{"compound": "tetragonal CuAg2AsSe4", "space_group": "I-4, #82", "method": "PBEsol", "lowest zone-center optical phonon frequency (negative if imaginary) [cm⁻¹]": 12.35}